r²SCAN predicts that a neutral N interstitial in TaPt4 in C2/m (30-atom cell) has a DOS near E_F (about ±0.4 eV) of 0.798 states/eV per atom. r2SCAN+SOC gives the (110) surface plane of ZrSnTe4 in Imma (thickness t = 5.6 Å) (remark: doubtful) a DOS near E_F (about ±0.2 eV) of 0.317 states/eV per atom. HSE predicts that the (100) surface plane of BaMnRhP2 in I-4m2 (thickness t = 3.9 Å) has a net spin moment of 0.9 μB per atom. PET-OMat-S (machine-learned potential) gives an Ag atom occupying a Pt lattice site in alpha-Pt2Si (site fraction 1/16) a ΔE_sub of 1.6 eV. r²SCAN gives Be2CdZn2Se5 in R3m a theoretical largest E_g near the Fermi energy of 1.956 eV and a theoretical gap between the highest occupied and lowest unoccupied levels of 1.956 eV. GGA-PBEsol gives a (110) surface slab of Fe5WSi4 (thickness: approx. 8 Å, indexing: ordered cell, substitution: Co for outermost Fe) a work function Φ of 4.9 eV. BEEF-vdW gives a Nb atom occupying a Sc lattice site in ScAu2Zn in Fm-3m (12.5% Nb doping) a DOS near E_F (about ±0.4 eV) of 0.522 states/eV per atom. MS0 gives Ba5Sb3 in P63/mcm a DOS near E_F (about ±0.4 eV) of 0.383 states/eV per atom. LDA gives LiZrCu2Au2 in Imm2 (remark: doubtful: it includes the strain energy of another functional's geometry) a ΔE_mix vs. F-43m LiZrCu4 and F-43m LiZrAu4 of -76.94 meV atom⁻¹. WC predicts that the (100) surface of Mg5Se4Te in I-4m2 (6.4 Å film) has an ionisation energy of 5.3 eV. r²SCAN gives a (11-20) surface slab of ZnSnSbBi (~9 Å thick, indexed on the ordered crystal's axes) a DOS near E_F (about ±0.2 eV) of 0.096 states/eV per atom. GGA-PBEsol predicts that the (010) surface plane of Mg2Cu in Fddd (thickness t = 6.7 Å) has a work function Φ of 3.8 eV.